GGA-PBEsol run on N solute at the (10-12)[1-210] symmetrical tilt grain boundary in hcp Ru, 0.69 nm² per solute atom (remark: the same calculation in r2SCAN missed its lab check) finished: minimum segregation energy over all sites, relative to an interstitial site in bulk Ru (negative if bound) = -1.06 eV